1. amorphous InGaZnO4, In atom (bonded to 5 O; 3.55 Å from the defect) at interstitial H (charge -1; as H on metal; nearest metals Zn at 1.7 Å, In at 1.9 Å, Zn at 2.6 Å, Zn at 3.4 Å and Ga at 3.4 Å): r²SCAN (remark: not checked against measurements; a learned potential made the glass; usually not the lowest form at this charge; without the cell's charged background, about 0.2 eV higher per unit of positive charge; with the core hole its sign may differ) initial-state In 1s core-level shift (CLS) from the mean In binding energy in the defect-free film 0.23 eV, In 1s BE shift (initial state only, same atom, defective minus pristine) 0.12 eV